DFT results

formation of cyclo[CCH2CHCHCCH2CHCH]* and H* from cyclo[CCH2CH2CHCCH2CHCH]* on the Rh(100) facet by harmonic transition-state theory on RPBE//rev-vdW-DF2 => 200 °C forward rate constant, log10(k/s⁻¹) 8.2, 300 °C forward rate constant, log10(k/s⁻¹) 9.0, 400 °C forward rate constant, log10(k/s⁻¹) 9.5, common logarithm of the rate constant of the back reaction in s⁻¹ per site, at 300 °C and unit coverages 7.6
formation of Ir(1,5-COD)* and cyclo[C(CHCH3)CHCHCHCH]* from Ir(cyclo[C(CHCH3)CHCHCHCH])(1,5-COD)* on Ir(211), cod: 1,5-cyclooctadiene by harmonic transition-state theory on r²SCAN+rVV10//rev-vdW-DF2 (remark: the same calculation in rev-vdW-DF2 missed its lab check on barriers; an adsorbate's ring lies on the surface, and has nearly left its metal) => 200 °C forward rate constant, log10(k/s⁻¹) 7.2, 300 °C forward rate constant, log10(k/s⁻¹) 8.2, 400 °C forward rate constant, log10(k/s⁻¹) 8.9
reaction Ru(cymene)(chd)* → Ru(cyclo[C(CH(CH2)(CH3))CHCHC(CH3)CHCH])(chd)* + H* on Ru(10-15) precovered with 5.9 O per nm², 1.69 nm² cell, chd: 1,3-cyclohexadiene, cymene: p-cymene by harmonic transition-state theory on RPBE//rev-vdW-DF2 (remark: the layer rearranges into a higher form than its reference, and a lower one may exist; an adsorbate's ring lies on the surface, and has nearly left its metal; an adsorbed state may be short-lived; it may split as it lands; the search may have missed a lower arrangement of the layer; may be too fast, as any rise to the separated fragments isn't counted; the reactant is unbound in this method, so this means little) => 200 °C forward rate constant, log10(k/s⁻¹) 5.3, 300 °C forward rate constant, log10(k/s⁻¹) 6.5, 400 °C forward rate constant, log10(k/s⁻¹) 7.4